Computed values

- BaLaCuTe3 (Cmcm, No. 63): r²SCAN+rVV10 electric field gradient (EFG) V_zz at barium nuclei -3.79 ×10²¹ V/m², η of the EFG at Ba 0.57, abs(C_Q) for Ba 21.6 MHz, highest Ba NQR frequency 11.4 MHz, electric field gradient (EFG) V_zz at lanthanum nuclei -1.28 ×10²¹ V/m², η of the EFG at La 0.89
- Ca4In2O (I4_1/amd, No. 141): r2SCAN meta-GGA electric field gradient (EFG) V_zz at indium nuclei -17.1 ×10²¹ V/m², η of the EFG at In 0.04, abs(C_Q) for In 320 MHz, highest In NQR frequency 53.3 MHz, electric field gradient (EFG) V_zz at oxygen nuclei -1.25 ×10²¹ V/m², η of the EFG at O 0.00
- Pd5Cu4Ag (P4/mmm, No. 123): r2SCAN meta-GGA electric field gradient (EFG) V_zz at silver nuclei -0.41 ×10²¹ V/m², η of the EFG at Ag 0.00
- ScPdGe (P-6m2, No. 187): r2SCAN meta-GGA electric field gradient (EFG) V_zz at scandium nuclei -0.16 ×10²¹ V/m², η of the EFG at Sc 0.00, abs(C_Q) for Sc 0.831 MHz, highest Sc NQR frequency 0.178 MHz, electric field gradient (EFG) V_zz at palladium nuclei 11.7 ×10²¹ V/m², η of the EFG at Pd 0.00
- TlAl(CO3)2 (R-3, No. 148): r2SCAN meta-GGA electric field gradient (EFG) V_zz at carbon nuclei 3.03 ×10²¹ V/m², η of the EFG at C 0.00, electric field gradient (EFG) V_zz at oxygen nuclei -13.0 ×10²¹ V/m², η of the EFG at O 0.99, abs(C_Q) for O 8.07 MHz, highest O NQR frequency 2.14 MHz
- Ge4TeSe3 (Pmn2_1, No. 31): r²SCAN+rVV10 electric field gradient (EFG) V_zz at tellurium nuclei 3.29 ×10²¹ V/m², η of the EFG at Te 0.71
- SnGeOF2 (C2/m): r²SCAN+rVV10 electric field gradient (EFG) V_zz at tin nuclei -32.3 ×10²¹ V/m², η of the EFG at Sn 0.38, electric field gradient (EFG) V_zz at germanium nuclei -22.2 ×10²¹ V/m², η of the EFG at Ge 0.37, abs(C_Q) for Ge 105 MHz, highest Ge NQR frequency 17.3 MHz
- Ba3Si3ON5Cl (Cc): r2SCAN meta-GGA electric field gradient (EFG) V_zz at oxygen nuclei 8.15 ×10²¹ V/m², η of the EFG at O 0.05, abs(C_Q) for O 5.05 MHz, highest O NQR frequency 1.51 MHz, electric field gradient (EFG) V_zz at chlorine nuclei -6.53 ×10²¹ V/m², η of the EFG at Cl 0.45
- ErFe4Al8 (I4/mmm): r2SCAN meta-GGA electric field gradient (EFG) V_zz at iron nuclei -2.20 ×10²¹ V/m², η of the EFG at Fe 0.18
- TmAgSn (P-62m, No. 189): r2SCAN meta-GGA electric field gradient (EFG) V_zz at silver nuclei -0.82 ×10²¹ V/m², η of the EFG at Ag 0.01
- Fe3Al2Si (P-3m1, No. 164): r2SCAN meta-GGA electric field gradient (EFG) V_zz at aluminum nuclei 0.27 ×10²¹ V/m², η of the EFG at Al 0.27, abs(C_Q) for Al 0.963 MHz, highest Al NQR frequency 0.285 MHz, electric field gradient (EFG) V_zz at silicon nuclei 1.33 ×10²¹ V/m², η of the EFG at Si 0.62
- VW2Se4S2 (P3m1, No. 156): r²SCAN+rVV10 electric field gradient (EFG) V_zz at vanadium nuclei -6.81 ×10²¹ V/m², η of the EFG at V 0.00, abs(C_Q) for V 8.56 MHz, highest V NQR frequency 1.83 MHz
- CdTcO4Cl (C2/m, No. 12): r2SCAN meta-GGA electric field gradient (EFG) V_zz at chlorine nuclei -10.5 ×10²¹ V/m², η of the EFG at Cl 0.32, abs(C_Q) for Cl 20.6 MHz, highest Cl NQR frequency 10.5 MHz
- EuMgPb (Pnma, No. 62): r2SCAN meta-GGA electric field gradient (EFG) V_zz at europium nuclei 4.55 ×10²¹ V/m², η of the EFG at Eu 0.38, abs(C_Q) for Eu 99.3 MHz, highest Eu NQR frequency 29.0 MHz, electric field gradient (EFG) V_zz at magnesium nuclei 0.53 ×10²¹ V/m², η of the EFG at Mg 0.30
- Rh5CuIn4 (P4/mmm, No. 123): r2SCAN meta-GGA electric field gradient (EFG) V_zz at copper nuclei 2.24 ×10²¹ V/m², η of the EFG at Cu 0.00, abs(C_Q) for Cu 11.9 MHz, highest Cu NQR frequency 5.95 MHz
- ThPuS4 (P4/mmm, No. 123): r2SCAN meta-GGA electric field gradient (EFG) V_zz at thorium nuclei 3.67 ×10²¹ V/m², η of the EFG at Th 0.59, abs(C_Q) for Th 276 MHz, highest Th NQR frequency 78.0 MHz, electric field gradient (EFG) V_zz at sulfur nuclei -2.28 ×10²¹ V/m², η of the EFG at S 0.36